We ran rev-vdW-DF2 on atomic P adsorbed on Si-terminated PtSi(011) (axes b < a < c) (periodic surface cell of 1.58 square nanometres) and found that its work function of the adsorbate-covered surface at 0.6 per nm² is 5.08 eV, its Δq_Bader per adsorbate (mean, negative for electron gain) at 0.6 nm⁻² is -0.40 e, its work function of the adsorbate-covered surface at 2.5 per nm² is 5.03 eV, its Δq_Bader per adsorbate (mean, negative for electron gain) at 2.5 nm⁻² is -0.40 e, its work function of the adsorbate-covered surface at 5.1 per nm² is 5.04 eV and its Δq_Bader per adsorbate (mean, negative for electron gain) at 5.1 nm⁻² is -0.41 e.
We ran RPBE on rescaled r2SCAN geometries on a freestanding 1.29 nm (100) film of cubic NiAl [No. 221] (thickness 9 atomic layers, two Al-terminated surfaces, plus an ordered top-side Cl adlayer, areal density 6.1 at./nm²) (remark: this method missed its lab check on elements' work functions) and found that its work function Φ averaged over both faces is 4.19 eV.
We ran rev-vdW-DF2 on Br adlayer on the Rh(111) surface (periodic surface cell of 1.01 square nanometres) and found that its work function of the adsorbate-covered surface at 8.9 per nm² is 5.47 eV, its Δq_Bader per adsorbate (mean, negative for electron gain) at 8.9 nm⁻² is -0.23 e, its work function of the adsorbate-covered surface at 10.9 per nm² is 5.29 eV, its Δq_Bader per adsorbate (mean, negative for electron gain) at 10.9 nm⁻² is -0.18 e, its work function of the adsorbate-covered surface at 11.9 per nm² is 5.22 eV and its Δq_Bader per adsorbate (mean, negative for electron gain) at 11.9 nm⁻² is -0.17 e.
We ran rev-vdW-DF2//r2SCAN+rVV10 on Br-covered Cu(100) at a coverage of 1.0 Br atoms/nm², starting from the clean surface (in-plane supercell area: 1.01 nm2) (remark: r2SCAN+rVV10 missed its lab check on level shifts) and found that its Φ is 4.79 eV and its work function shift with respect to the unmodified surface is 0.04 eV.
We ran rev-vdW-DF2 on C adlayer on the Ir(111) surface (periodic surface cell of 1.03 square nanometres) and found that its work function of the adsorbate-covered surface at 6.8 per nm² is 6.01 eV, its Δq_Bader per adsorbate (mean, negative for electron gain) at 6.8 nm⁻² is -0.40 e, its work function of the adsorbate-covered surface at 7.8 per nm² is 6.08 eV, its Δq_Bader per adsorbate (mean, negative for electron gain) at 7.8 nm⁻² is -0.37 e, its work function of the adsorbate-covered surface at 9.7 per nm² is 6.10 eV and its Δq_Bader per adsorbate (mean, negative for electron gain) at 9.7 nm⁻² is -0.35 e.
We ran rev-vdW-DF2 on cyclopentadienyl on RhAl(110) with mixed Al–Rh termination (periodic surface cell of 1.77 square nanometres) (remark: a forced packing, past saturation) and found that its work function of the adsorbate-covered surface at 4.5 per nm² is 4.46 eV and its Δq_Bader per adsorbate (mean, negative for electron gain) at 4.5 nm⁻² is -0.44 e.
When Zn adlayer on the W(110) surface (periodic surface cell of 1.14 square nanometres) is calculated with rev-vdW-DF2, the work function of the adsorbate-covered surface at 18.4 per nm² is 4.37 eV and the Δq_Bader per adsorbate (mean, negative for electron gain) at 18.4 nm⁻² is -0.04 e.
We ran rev-vdW-DF2 on a cyclopentadienyl (Cp) adlayer on Ru(10-11) (periodic surface cell of 1.59 square nanometres) and found that its work function of the adsorbate-covered surface at 0.6 per nm² is 4.69 eV, its Δq_Bader per adsorbate (mean, negative for electron gain) at 0.6 nm⁻² is -0.51 e, its work function of the adsorbate-covered surface at 1.3 per nm² is 4.26 eV, its Δq_Bader per adsorbate (mean, negative for electron gain) at 1.3 nm⁻² is -0.57 e, its work function of the adsorbate-covered surface at 1.9 per nm² is 3.95 eV and its Δq_Bader per adsorbate (mean, negative for electron gain) at 1.9 nm⁻² is -0.59 e.
When Mo(111) slab with a (CH3)3CN adsorbate layer (periodic surface cell of 1.2 square nanometres) is calculated with rev-vdW-DF2 (remark: a forced packing, past saturation), the work function of the adsorbate-covered surface at 5.0 per nm² is 2.99 eV and the Δq_Bader per adsorbate (mean, negative for electron gain) at 5.0 nm⁻² is -0.89 e.
We ran PBEsol on rescaled r2SCAN geometries on a free-standing 0.8 nm diameter [110] nanowire of PtAl [P213] (24 atoms per repeat, as Al12Pt12) (remark: this method missed its lab check on elements' work functions) and found that its work function Φ is 4.72 eV.
We ran rev-vdW-DF2 on an atomic iodine overlayer on the silicon-terminated (021) face of C49-TiSi2 (unit cell with a < c < b) (periodic surface cell of 1.36 square nanometres) and found that its work function of the adsorbate-covered surface at 2.9 per nm² is 4.38 eV, its Δq_Bader per adsorbate (mean, negative for electron gain) at 2.9 nm⁻² is -0.43 e, its work function of the adsorbate-covered surface at 3.7 per nm² is 4.66 eV, its Δq_Bader per adsorbate (mean, negative for electron gain) at 3.7 nm⁻² is -0.42 e, its work function of the adsorbate-covered surface at 5.9 per nm² is 4.89 eV and its Δq_Bader per adsorbate (mean, negative for electron gain) at 5.9 nm⁻² is -0.40 e.
When a freestanding 0.65-nm-diameter nanowire oriented along the [100] direction of cubic Al3Sc [No. 221] (Al6Sc2 per period, 8 atoms in total) is calculated with PBEsol on rescaled r2SCAN geometries (remark: this method missed its lab check on elements' work functions), the work function Φ is 3.73 eV.
We ran RPBE//r2SCAN+rVV10 on initially bare TiN(100), after adsorbing 2.8 Br per nm² (0.71 nm² cell) and found that its Φ is 5.11 eV and its work function shift with respect to the unmodified surface is 2.48 eV.
When a freestanding 2.1-nm-diameter nanowire oriented along the [111] direction of cubic Al [No. 225] (151 atoms per unit cell) is calculated with RPBE on rescaled r2SCAN geometries (remark: this method missed its lab check on elements' work functions), the work function Φ is 4.03 eV.
When CH2CHCH2/NiSi2(111) adlayer system with Si termination (periodic surface cell of 1.15 square nanometres) is calculated with rev-vdW-DF2 (remark: the surface itself rearranges), the work function of the adsorbate-covered surface at 2.6 per nm² is 4.12 eV, the Δq_Bader per adsorbate (mean, negative for electron gain) at 2.6 nm⁻² is -1.25 e, the work function of the adsorbate-covered surface at 3.5 per nm² is 3.96 eV, the Δq_Bader per adsorbate (mean, negative for electron gain) at 3.5 nm⁻² is -1.36 e, the work function of the adsorbate-covered surface at 4.3 per nm² is 3.90 eV and the Δq_Bader per adsorbate (mean, negative for electron gain) at 4.3 nm⁻² is -1.21 e.
When a freestanding 2.99 nm (110) film of cubic CoAl [No. 221] (number of atomic layers N = 15) is calculated with DFT-PBEsol (remark: this method missed its lab check on elements' work functions), the work function Φ is 4.95 eV.
When H-covered Ni(110) at a coverage of 8.8 H atoms/nm², starting from the clean surface (in-plane supercell area: 0.68 nm2) is calculated with RPBE//r2SCAN+rVV10 (remark: its electronic state is in doubt; r2SCAN+rVV10 missed its lab check on level shifts), the Φ is 4.43 eV and the work function shift with respect to the unmodified surface is 0.12 eV.
We ran PBEsol on rescaled r2SCAN geometries on a freestanding 0.94 nm (110) film of cubic Nb [No. 229] (number of atomic layers N = 4) (remark: this method missed its lab check on elements' work functions) and found that its work function Φ is 4.61 eV.
We ran DFT-r2SCAN on a free-standing 0.98 nm diameter [111] nanowire of Ta [Im-3m] (12 atoms per repeat) (remark: this method missed its lab check on elements' work functions; magnetic here, unlike the bulk, perhaps spuriously) and found that its work function Φ is 4.23 eV.
When pseudomorphic Os on Fe(100) (3 monolayers) is calculated with r2SCAN+rVV10, the Φ is 5.11 eV, the shortest interfacial bond length to substrate Fe is 2.53 Å, the Bader charge q per atom, first atomic layer is -0.36 e, the magnitude of the Hirshfeld spin population N↑ − N↓ per atom in the top layer is 0.73 Bohr magnetons and the d-band center of the topmost atomic layer (E_F = 0) is -1.51 eV.
When initially bare RuO2(110), after replacing 3.4 O per nm² by 2 Cl each (1.18 nm² cell) is calculated with RPBE//r2SCAN+rVV10 (remark: its electronic state is in doubt), the Φ is 6.31 eV and the work function shift with respect to the unmodified surface is 0.96 eV.
When an adlayer of chd on Al-terminated RuAl(100) (1.61 nm² cell, chd: 1,3-cyclohexadiene) is calculated with rev-vdW-DF2, the work function of the adsorbate-covered surface at 2.5 per nm² is 3.63 eV and the Δq_Bader per adsorbate (mean, negative for electron gain) at 2.5 nm⁻² is -1.54 e.
We ran RPBE on rescaled r2SCAN geometries on a freestanding 0.55-nm-diameter nanowire oriented along the [10-10] direction of hexagonal Os [No. 194] (8 atoms per unit cell) (remark: this method missed its lab check on elements' work functions) and found that its work function Φ is 4.57 eV.
When a freestanding 1.21-nm-diameter nanowire oriented along the [100] direction of tetragonal NbP [No. 109] (Nb12P12 per period, 24 atoms in total) is calculated with DFT-r2SCAN (remark: this method missed its lab check on elements' work functions; magnetic here, unlike the bulk, perhaps spuriously), the work function Φ is 4.26 eV.
We ran rev-vdW-DF2 on OH(ads) on tetragonal MoSi2(112), Si termination (periodic surface cell of 1.24 square nanometres) (remark: the surface itself rearranges) and found that its work function of the adsorbate-covered surface at 6.5 per nm² is 4.11 eV, its Δq_Bader per adsorbate (mean, negative for electron gain) at 6.5 nm⁻² is -0.81 e, its work function of the adsorbate-covered surface at 9.7 per nm² is 4.35 eV, its Δq_Bader per adsorbate (mean, negative for electron gain) at 9.7 nm⁻² is -0.82 e, its work function of the adsorbate-covered surface at 11.3 per nm² is 4.38 eV and its Δq_Bader per adsorbate (mean, negative for electron gain) at 11.3 nm⁻² is -0.81 e.
When an adlayer of NH2 on Ni-terminated δ-Ni2Si(100) (axes b < a < c) (1.05 nm² cell) is calculated with rev-vdW-DF2, the work function of the adsorbate-covered surface at 7.6 per nm² is 2.80 eV, the Δq_Bader per adsorbate (mean, negative for electron gain) at 7.6 nm⁻² is -0.55 e, the work function of the adsorbate-covered surface at 9.6 per nm² is 2.86 eV and the Δq_Bader per adsorbate (mean, negative for electron gain) at 9.6 nm⁻² is -0.60 e.